## NbW (space group Cmmm), (010) surface, 11.4 Å film
PBEsol results
density of states within about 0.2 eV of the Fermi energy: 0.878 states/eV per atom

## NiAs, (10-10) film, about 9 Å thick, with Bi for the outermost As
r²SCAN+rVV10 results
density of states within about 0.2 eV of the Fermi energy: 0.684 states/eV per atom

## (100) orthorhombic iron nickel boride FeNiB2 surface (space group Pmn21), t_film = 9.2 Å
LDA results
remark: doubtful
density of states within about 0.2 eV of the Fermi energy: 0.554 states/eV per atom

## (110) tetragonal CoNiGeSi surface (space group P4mm), t_film = 8.9 Å
LDA results
density of states within about 0.2 eV of the Fermi energy: 0.590 states/eV per atom

## orthorhombic CaAg intermetallic (space group Cmcm), (001) surface plane, t_film = 9.4 Å
WC results
density of states within about 0.2 eV of the Fermi energy: 0.577 states/eV per atom

## (10-10) hcp Ir surface, t_film = 11.8 Å
WC results
density of states within about 0.2 eV of the Fermi energy: 1.388 states/eV per atom

## (10-10) hcp Mg surface, t_film = 5.5 Å
PBEsol results
density of states within about 0.2 eV of the Fermi energy: 0.519 states/eV per atom

## EuCuO2 (space group R-3m)
PBE results
density of states within about 0.2 eV of the Fermi energy: 1.084 states/eV per atom
average Fermi velocity: 0.985 10⁵ m/s
spin polarization near EF: 100 %
largest atomic spin magnetic moment: 6.114 μB

## LiIrGa2 intermetallic, slab cut parallel to the (110) plane, thickness of about 8 Å, with substitution of the outermost Li by Ag
PBEsol results
density of states within about 0.2 eV of the Fermi energy: 0.440 states/eV per atom

## FeCo2, (0001) film, about 12 Å thick ({111} on the underlying cubic axes)
PBEsol results
density of states within about 0.2 eV of the Fermi energy: 1.271 states/eV per atom
spin polarization near EF: -71.39 %
largest atomic spin magnetic moment: 2.538 μB

## tetragonal NbRh intermetallic (space group P4/mmm), (110) surface plane, t_film = 10.0 Å
optB88-vdW results
density of states within about 0.2 eV of the Fermi energy: 1.006 states/eV per atom

## rock-salt NbC (space group Fm-3m), (001) surface, 8.9 Å film
PBE results
density of states within about 0.2 eV of the Fermi energy: 0.389 states/eV per atom

## FeB-type TiSi (space group Pnma)
PBE results
density of states within about 0.2 eV of the Fermi energy: 0.285 states/eV per atom

## (010) orthorhombic thorium rhenium boride ThReB4 surface (space group Cmmm), t_film = 14.3 Å
r2SCAN results
density of states within about 0.2 eV of the Fermi energy: 0.275 states/eV per atom

## orthorhombic CoFe intermetallic (space group Cmmm)
PBEsol results
density of states within about 0.2 eV of the Fermi energy: 0.856 states/eV per atom
spin polarization near EF: -63.66 %
largest atomic spin magnetic moment: 2.598 μB
measured: CoFe (Pm-3m): ordered moment 2.9 μB (for Fe)

## (0001) hexagonal Mn3Ga surface, t_film = 4.2 Å
PBE results
remark: doubtful: the cells may be in different spin or electronic states, so their differences needn't come from the stated change
density of states within about 0.2 eV of the Fermi energy: 1.500 states/eV per atom